DFT results

Task: estimate the r2SCAN result for a neutral scandium-on-palladium antisite defect in Sc4RhPt2Pd (space group R-3m) (32 atoms/cell).
Answer: average outward relaxation of the first-neighbor shell around the defect 0.110 angstrom and greatest distance moved by any host atom 0.110 angstrom

Q: What does HSE06+D3(BJ) give for silicon incorporated on the molybdenum sublattice in 3R-MoS2 (1 of 12 replaced) (remark: doubtful: it includes the strain energy of another functional's geometry)?
A: The substitution energy E_sub is 4.38 eV.